DFT results

Calculations on Ga4C3 (R-3m) with HSE06 yield a magnetization M of 0.00 μ_B/atom.
With r2SCAN, we obtain for Fe₇Co₂₄Ge (Pm3̄m, #221) a magnetization M of 1.93 μ_B/atom.
With r2SCAN, we obtain for Rb2InGe4As7 (Cm) a magnetization M of 0.00 μ_B/atom.
With r²SCAN+rVV10, we obtain for In2Se3 (P-3m1) a magnetization M of 0.00 μ_B/atom.
With r2SCAN, we obtain for DyCd₂ (P6/mmm, #191) (remark: 4f moments left out) a magnetization M of 0.00 μ_B/atom.
Calculations on Hf₂TlC MAX phase with r2SCAN yield a magnetization M of 0.00 μ_B/atom.
Calculations on LaZnSbO (P4/nmm, #129) with HSE06 yield a magnetization M of 0.00 μ_B/atom.
Calculations on Er2Co2Sn (Cmmm) with r2SCAN (remark: 4f moments left out) yield a magnetization M of 0.00 μ_B/atom.